DFT results

With r2SCAN meta-GGA, we obtain for a-HfO₂ with a MgSi₃ overlayer (remark: a learned potential made the glass; this method failed a lab check: effective work function on HfO₂) an effective work function of 3.365 eV.

With r2SCAN meta-GGA, we obtain for a-Al₂O₃ with a TlSi overlayer (remark: a learned potential made the glass; this method failed a lab check: effective work function on HfO₂) an effective work function of 4.094 eV.

With r2SCAN meta-GGA, we obtain for a-SiO₂ with a HfMo overlayer (remark: a learned potential made the glass) an effective work function of 3.769 eV, a work function of the parted electrode of 3.488 eV and a unrelaxed work of separation of 3.147 J/m².

Calculations on a-ZrO₂ with an Au₃Al overlayer with r2SCAN meta-GGA (remark: a learned potential made the glass; this method failed a lab check: effective work function on HfO₂) yield an effective work function of 4.181 eV.

With r2SCAN meta-GGA, we obtain for a-Al₂O₃ with a Ru₃Mg overlayer (remark: a learned potential made the glass; this method failed a lab check: effective work function on HfO₂) an effective work function of 3.614 eV.

With r2SCAN meta-GGA, we obtain for Zr3W on amorphous ZrO2 (remark: a learned potential made the glass; this method failed a lab check: effective work function on HfO₂) an effective work function of 3.694 eV.

Calculations on largely disordered Sc3Os on amorphous ZrO2 with 4.5 O/nm² between them with r2SCAN meta-GGA (remark: a learned potential made the glass; this method failed its lab check) yield an effective work function of 3.436 eV.

Calculations on a-HfO₂ with a crystalline HfTiN₂ overlayer, with 7 O/nm² at the interface with r2SCAN meta-GGA (remark: a learned potential made the glass; this method failed its lab check) yield an effective work function of 4.915 eV.